First-principles data

Er4CrGa12 (space group Im-3m, #229) was studied in PBE, where its cell length a equals 8.587 angstrom. MgHgZn2 (space group Fm-3m, #225) (same cell size and shape as MgAuZn2) was studied in PBE, where its computed energy band gap equals 0.00 eV.